DFT results

r2SCAN+rVV10 predicts that the cubic HfO2(111)/monoclinic SrBiO3(011) interface, lattice match 2 has a work of interfacial separation of 0.852 J/m^2, a minimum interfacial distance of 1.93 angstrom and an interfacial dipole of 1.15 eV.

r2SCAN+rVV10 predicts that the tetragonal Cu2WS4(001)/cubic Ge(100) interface has a work of interfacial separation of 0.458 J/m^2, a minimum interfacial distance of 2.40 angstrom and an interfacial dipole of 0.490 eV.

r2SCAN+rVV10 gives the hexagonal PbI2(0001) [4H polytype]/tetragonal Nd2O2Te(103) interface a work of interfacial separation of 0.303 J/m^2, a minimum interfacial distance of 3.36 angstrom and an interfacial dipole of -0.200 eV.

r2SCAN+rVV10 predicts that Pnma NiGe(101) on Fm-3m Cu(100), fit 4 has a work of interfacial separation of 2.81 J/m^2, a minimum interfacial distance of 2.26 angstrom and an interfacial contact potential of 0.282 eV.